ωB97X-D3(BJ) run on gaseous GaH(NMe2), name: (dimethylamido)hydridogallium finished: Ga-H distance (center to ligand) = 1.593 Å, Ga-N distance = 1.829 Å, H-Ga-N angle = 116 degrees
ωB97X-D3(BJ) run on gaseous GaH(OH2), name: aquahydridogallium finished: Ga-H distance (center to ligand) = 1.689 Å, Ga-O distance = 2.415 Å, H-Ga-O angle = 78 degrees